amorphous In-Ga-Zn oxide (In:Ga:Zn = 2:1:2), O atom (neighbours Ga at 1.82 Å (which has 4 O), Ga at 1.87 Å (4 O), Zn at 2.01 Å (5 O)), defect-free, quenched sample 5, 1 eV broadening, energy scale calibrated to ZnO's measured peak by r2SCAN with a full core hole (remark: such values missed their lab check; a learned potential made the glass) → O K-edge absorption onset at a cross section of 0.25 Mb 532.65 eV, centroid energy of the O K-edge absorption spectrum between 528 and 548 eV 538.69 eV, location of the 1st of 3 maxima in the O K-edge absorption cross-section 535.2 eV, hν at the 2nd of 3 O K-edge absorption maxima 542.9 eV, energy position of peak 3 of 3 in the O K-edge absorption spectrum 544.7 eV
Si-O bond breaking by H3PO4(aq) in SiO2 modeled as a SiF3-OSi(OH)3 cluster, +1 explicit H2O, [etchant] = 1 M, associative route by PBE0-D3(BJ)/SMD//B3LYP-D4 (remark: this method missed its lab check; in ωB97M-V/SMD it lies below a neighboring minimum, so is no barrier from that side) → free energy of the H-transfer transition state TS3 relative to the isolated reactants at 25 °C 31.2 kJ mol⁻¹
amorphous Ga-Zn-O with Ga:Zn = 1:2, O atom (bonded to 4 Zn; 2.60 Å from the defect) at an O vacancy (charge +2; the missing O was bonded to 1 Ga and 2 Zn; nearest metals Zn at 1.9 Å, Ga at 2.2 Å, Zn at 2.6 Å, Ga at 3.2 Å and Ga at 3.9 Å) by r²SCAN (remark: not checked against measurements; a learned potential made the glass; includes a lasting rearrangement of the glass; without the cell's charged background, about 0.2 eV higher per unit of positive charge; with the core hole its sign may differ) → initial-state chemical shift of the O 1s binding energy from its mean in the defect-free film 0.08 eV, O 1s binding energy shift without final-state effects, relative to the same atom in the absence of the defect 0.30 eV
Ti (space group P63/mmc), open step along [1-100] on the (0001) surface, unreconstructed, one layer high, from the vicinal (1 1 -2 11) surface with terraces 8.0 Å wide, mean of two alternating steps by LDA on rescaled PBEsol geometries (remark: the same calculation in r2SCAN+rVV10 missed its lab check) → step formation energy E_step per unit cell along the step 517 meV, step formation energy β per unit length 104.2 meV/Å
RhF6 adsorbed on Al/Rh-terminated RhAl(110) precovered with 3.0 CH3CH(CH2)CH3 per nm², 1.01 nm² cell by RPBE//rev-vdW-DF2 (remark: the same calculation in rev-vdW-DF2 missed its lab check on clean surfaces; it may split as it lands) → adsorption energy E_ads (negative = bound) -5.25 eV
amorphous In-Ga-O with In:Ga = 1:5, O atom (bonded to 3 Ga; 2.77 Å from the defect) at an O vacancy holding two H (charge +2; as one H on metal and a hydroxyl; the missing O was bonded to 1 In and 2 Ga; nearest metals Ga at 1.8 Å, Ga at 1.9 Å, In at 2.5 Å, Ga at 3.2 Å and Ga at 3.6 Å) by HSE06 on r2SCAN geometries (remark: such values missed their lab check; a learned potential made the glass) → C_Q (e²qQ/h) of ¹⁷O 5.83 MHz
an O vacancy with added H near the interface of amorphous La2O3 on amorphous SiO2, 0.5 Å into the amorphous La2O3 from interface 1 by HSE06 (remark: one site in one model; a metastable level; includes a wider rearrangement of the stack; this method missed its lab check) → defect level (0/-1) above EV of a-La2O3 3.06 eV
zircon-type ZrSiO4, fluorine-for-oxygen substitution neighboring a hydrogen interstitial defect (F_O–H_i), in the q = 0 charge state by r²SCAN (remark: such values missed their lab check) → initial-state O 1s BE shift vs. pristine bulk (one atom, 3.4 Å from defect center) -0.04 eV, initial-state O 1s BE shift vs. pristine bulk (one atom, 3.5 Å from defect center) -0.02 eV, initial-state O 1s BE shift vs. pristine bulk (one atom, 4.2 Å from defect center) 0.16 eV, initial-state O 1s BE shift vs. pristine bulk (one atom, 4.9 Å from defect center) -0.16 eV
Si3H8* → SiH3SiH2SiH2* + H* on I-precovered, Si-terminated TaSi2(10-12) (6.5 I/nm²), slab cell with a surface area of 1.53 nm² by rev-vdW-DF2 (remark: not checked against measurements; the surface itself rearranges; an adsorbed state may be short-lived; it may split as it lands; the search may have missed a lower arrangement of the layer) → ΔE_rxn (species adsorbed separately) 0.87 eV
amorphous In-Ga-Zn oxide (In:Ga:Zn = 1:4:1), O atom (bonded to 1 In, 1 Ga and 1 Zn; 2.62 Å from the defect) at interstitial H (charge -1; as H on metal; nearest metals Ga at 1.6 Å, Zn at 1.8 Å, Ga at 2.8 Å, Ga at 2.9 Å and Ga at 3.0 Å) by r²SCAN (remark: not checked against measurements; a learned potential made the glass; usually not the lowest form at this charge; without the cell's charged background, about 0.2 eV higher per unit of positive charge; with the core hole its sign may differ) → initial-state chemical shift of the O 1s binding energy from its mean in the defect-free film -0.81 eV, O 1s binding energy shift without final-state effects, relative to the same atom in the absence of the defect -0.28 eV
rutile germanium(IV) oxide, nitrogen-for-oxygen substitution neighboring an oxygen vacancy (N_O–V_O), charge 0, spin 1/2, about C2v symmetry, nucleus: Ge with 5 O at 1.83 to 1.87 Å, with the most spin by HSE06 (remark: this charge is never the stable one) → N↑ − N↓ in the atom's Voronoi cell 0.194 electrons, l = 0 projected spin population in the atom's PAW sphere 0.042 electrons, integrated p spin density inside the atomic PAW sphere 0.037 electrons, d contribution to the site's PAW-sphere spin magnetisation 0.011 electrons
fluorinated α-Al2O3(0001), with 10.2 F per nm², reaction AlBr* + F* + SiBr4(g) → AlBr2* + SiFBr3(g) at a top Al atom (originally bonded to 3 F and 3 O), in a rebuilt form of the surface, 1.37 nm² cell by r2SCAN+rVV10 (remark: not checked against measurements; the surface has many rebuilt forms, and lower ones may exist) → ΔE_rxn for the ligand-uptake step -0.04 eV
excess Ni atom in non-crystalline La2Hf2O7, charge q = +1, average of all cells by r2SCAN+rVV10 on r2SCAN geometries (remark: not checked against measurements; a learned potential made the glass) → diffusion barrier for 10 Å of travel starting at the global-minimum site 1.34 eV
polar orthorhombic (Pca21) ZrO2 with La on 6.25% of the cation sites and compensating vacancies on 1.56% of the O sites, (001) film at +2% biaxial strain, one quasi-random Zr30La2O63 cell, uniform polarization reversal with oxygen crossing the cation planes, through Pbcm by r2SCAN+rVV10 (remark: not checked against measurements) → polarization reversal barrier 134.6 meV per formula unit, E_reversed − E_initial (dopants fixed in place) 6.4 meV per formula unit, Ps along c (ΔP/2) 68.9 μC/cm2
single P adatom on the Hf(0001) surface by PBEsol → adatom–Hf bond length (shortest) at the lowest-barrier diffusion transition state 2.48 Å, zTS − z_top(clean) for the lowest-barrier hop 1.67 Å, magnitude of the adatom's Hirshfeld magnetic moment (spin only) at the easiest hop's transition state 0.00 Bohr magnetons
a-Si:H (10% H, H12Si108 cell), reaction Si-H + HBr → Si-Br + H2 of one molecule with one Si-H bond, one typical site, bond length 1.5 Å, first shell of attacked Si: H 1.50 Å, Si 2.38 Å, Si 2.39 Å, Si 2.41 Å, first shell of leaving H: 1 Si by r2SCAN+rVV10 (remark: not checked against measurements; a learned potential made the glass; some cells of the glass have a lower form) → initial-state energy (molecule next to the bond) referenced to the free gas and the bare glass 1.15 eV